Calculated properties

tetragonal AgPtNaGe$_{2}$ (space group I$\bar{4}$m2, #119)
functional: SevenNet-0 (machine-learned potential)
formation enthalpy: -0.25 eV per atom

tetragonal CdKRbO$_{2}$ (space group I4mm, #107)
functional: MACE-MPA-0 (machine-learned potential)
formation enthalpy: -1.17 eV per atom

orthorhombic Bi$_{3}$AlGa$_{2}$ (space group Pmm2, #25)
functional: DFT-LDA
remark: doubtful: it includes the strain energy of another functional's geometry
formation enthalpy: 0.07 eV per atom

ilmenite NbLiO$_{3}$
functional: HSE
formation enthalpy: -2.69 eV per atom
experiment: NbLiO3 (R3c): formation enthalpy -1338 kJ/mol

monoclinic ZrHfS$_{2}$Te$_{2}$ (space group Cm, #8)
functional: HSE06+D3(BJ)
formation enthalpy: -1.44 eV per atom

orthorhombic Al$_{2}$S$_{2}$Se (space group Imm2, #44)
functional: GGA-PBEsol
formation enthalpy: -0.96 eV per atom

rhombohedral Pd$_{3}$Sr$_{2}$Ge (space group R$\bar{3}$m, #166)
functional: GGA-PBEsol
formation enthalpy: -0.69 eV per atom

tetragonal IrRuSc$_{2}$ (space group P4/mmm, #123)
functional: BEEF-vdW
formation enthalpy: -0.83 eV per atom

MgZrF6 (space group R-3)
functional: DFT-LDA
remark: doubtful: it includes the strain energy of another functional's geometry
formation enthalpy: -3.91 eV per atom

orthorhombic GaZnCaSr (space group Amm2, #38)
functional: HSE
remark: doubtful: it includes the strain energy of another functional's geometry
formation enthalpy: -0.29 eV per atom

MgCdHg2Se4 (space group Pm)
functional: r²SCAN+D3(BJ)-ATM
formation enthalpy: -0.66 eV per atom

Ba2MgSeO6 (space group Fm-3m)
functional: r²SCAN
formation enthalpy: -2.24 eV per atom

monoclinic Al$_{4}$W$_{3}$VNb$_{4}$ (space group P2/m, #10)
functional: N12
formation enthalpy: -0.13 eV per atom

hexagonal GaSc$_{3}$N (space group P6$_{3}$/mmc, #194)
functional: DFT-LDA
formation enthalpy: -1.24 eV per atom

tetragonal AgAuZr$_{2}$ (space group P4mm, #99)
functional: rSCAN
remark: doubtful: it includes the strain energy of another functional's geometry
formation enthalpy: -0.37 eV per atom

tetragonal AuLaBaO$_{4}$ (space group I4mm, #107)
functional: r²SCAN+D4
formation enthalpy: -2.14 eV per atom